DFT results

vacuum-separated HfO2 (111) slab containing 3 cation layers and constructed from the monoclinic structure (space group P21/c), in-plane lattice: relaxed, reference area: as cut, surfaces: bare by r2SCAN+rVV10 (remark: not checked against measurements) -> effective coordination number (ECN) in cation layer 1 from the surface, top and bottom averaged 5.6, effective coordination number (ECN) in cation layer 2 from the surface, top and bottom averaged 6.6
substrate-free Hf0.5Zr0.5O2 film 8 cation layers thick, cut parallel to the (011) plane of the non-polar Pbcn crystal, 4.9 x 5.7 x 5.2 Å reference cell for hkl, interleaved Hf and Zr planes, uncovered surfaces by r2SCAN+rVV10 (remark: not checked against measurements) -> effective coordination number CN_eff for cation plane 1, starting from the termination with the higher vacuum level 4.5, effective coordination number CN_eff for cation plane 2, starting from the termination with the higher vacuum level 5.6, effective coordination number CN_eff for cation plane 3, starting from the termination with the higher vacuum level 5.9, effective coordination number CN_eff for cation plane 4, starting from the termination with the higher vacuum level 5.8, effective coordination number CN_eff for cation plane 5, starting from the termination with the higher vacuum level 5.8, effective coordination number CN_eff for cation plane 6, starting from the termination with the higher vacuum level 5.9
unsupported 8-cation-layer (101) slab cleaved from ferroelectric o-ZrO2 (Pca21), top and bottom surfaces each with 3 adsorbed H2O per 37 Å² cell, polar direction c by r2SCAN+rVV10 (remark: not checked against measurements; it may have no barrier to the lower form; only metastable) -> effective coordination number (ECN) in cation layer 1, counting from the positively polarised face 6.8, effective coordination number (ECN) in cation layer 2, counting from the positively polarised face 6.7, effective coordination number (ECN) in cation layer 3, counting from the positively polarised face 6.6, effective coordination number (ECN) in cation layer 4, counting from the positively polarised face 6.5, effective coordination number (ECN) in cation layer 5, counting from the positively polarised face 6.6, effective coordination number (ECN) in cation layer 6, counting from the positively polarised face 6.4